Computed values

Task: estimate the PBEsol result for a thin film exposing the (10-11) face of BiFr2F6 (thickness ≈ 8 Å, indices referred to the ordered cell, Br substituted for the outermost F) (remark: doubtful).
Answer: E_vac − EF 6.37 eV

Task: estimate the PBEsol result for the (110) surface plane of tetragonal Zn4NiMg5 (P4/mmm) (4.5 Å slab) (remark: doubtful: the cells may differ in a second way, such as a distortion that only some of them made, so their differences needn't come from the stated change).
Answer: E_vac − EF 3.69 eV

Task: estimate the r2SCAN result for the (11-20) surface plane of trigonal SnGe3C2 (P3m1) (7.2 Å slab).
Answer: E_vac − EF 4.75 eV

Task: estimate the r2SCAN+SOC result for the (110) surface plane of cubic InAuPdY (F-43m) (4.8 Å slab).
Answer: E_vac − EF 3.62 eV

Task: estimate the PBEsol result for the (001) surface plane of orthorhombic NiVGe (Pnma) (7.0 Å slab).
Answer: E_vac − EF 4.52 eV

Task: estimate the HSE06 result for the (100) surface of CaCo2Si2 (I4/mmm) (7.7 Å film).
Answer: E_vac − EF 4.00 eV

Q: What does r2SCAN give for a thin film exposing the (001) face of CuPd3Ba3 (thickness ≈ 15 Å, indices referred to the ordered cell, Zn substituted for the outermost Pd)?
A: The E_vac − EF is 2.54 eV.

Q: What does r2SCAN+D3(BJ)-ATM+SOC give for the (110) surface plane of cubic SnOsNbLi (F-43m) (13.4 Å slab)?
A: The E_vac − EF is 3.94 eV.

Task: estimate the v2-sregTM result for the (11-20) surface plane of rhombohedral VTiC (R3m) (7.5 Å slab).
Answer: E_vac − EF 3.29 eV

Q: What does BLYP give for the (110) surface plane of tetragonal AuPd2Hf (P4/mmm) (12.1 Å slab)?
A: The E_vac − EF is 4.26 eV.

Task: estimate the HSEsol result for the (001) surface plane of orthorhombic Ag2PO4 (Fddd) (14.8 Å slab).
Answer: E_vac − EF 8.03 eV

Task: estimate the r2SCAN result for the (100) surface of HfAu5 (C2/m) (13.2 Å film).
Answer: E_vac − EF 4.97 eV

Q: What does r2SCAN+SOC give for the (0001) surface of Fe (R-3m) (7.7 Å film) (remark: doubtful)?
A: The E_vac − EF is 5.04 eV.
In experiments on Fe (Im-3m), the work function is 4.63 eV (approximate, surface-state dependent, photoelectric effect).

Task: estimate the r2SCAN+SOC result for the (100) surface plane of tetragonal In3Zr (I4/mmm) (8.4 Å slab).
Answer: E_vac − EF 4.20 eV

Q: What does PBEsol give for the (010) surface plane of monoclinic AuV (P21/m) (6.9 Å slab)?
A: The E_vac − EF is 4.32 eV.

Q: What does LDA give for the (110) surface plane of orthorhombic Ni3Y2 (Cmce) (8.8 Å slab)?
A: The E_vac − EF is 3.59 eV.

Task: estimate the LDA result for the (110) surface plane of cubic RhRuNbSc (F-43m) (11.2 Å slab).
Answer: E_vac − EF 4.00 eV

Q: What does PBEsol give for a thin film exposing the (001) face of PdYMg (thickness ≈ 13 Å, indices referred to the ordered cell, La substituted for the outermost Y)?
A: The E_vac − EF is 2.76 eV.

Q: What does r2SCAN+SOC give for the (100) surface of BaAg2GaGe (P4/nmm) (4.5 Å film)?
A: The E_vac − EF is 3.00 eV.

Q: What does HSE06 give for a thin film exposing the (10-11) face of Sn5Pt2 (t ≈ 8 Å, outermost Sn atoms replaced with Pb)?
A: The E_vac − EF is 3.98 eV.

Task: estimate the HSE06 result for the (10-10) surface plane of hexagonal RuSc6P2 (P-62m) (18.5 Å slab).
Answer: E_vac − EF 2.74 eV

Task: estimate the PBEsol result for the (001) surface plane of triclinic GaZn3Sr3 (P-1) (14.6 Å slab) (remark: doubtful: the cell's symmetry or starting geometry may have kept it from a lower structure).
Answer: E_vac − EF 3.43 eV

Task: estimate the r2SCAN result for the (110) surface plane of tetragonal Pd3MoHf4 (P4/mmm) (11.5 Å slab).
Answer: E_vac − EF 4.06 eV

Task: estimate the r2SCAN result for the (100) surface of NiAg2Al4 (I4mm) (7.1 Å film) (remark: doubtful: the cells may differ in a second way, such as a distortion that only some of them made, so their differences needn't come from the stated change).
Answer: E_vac − EF 4.26 eV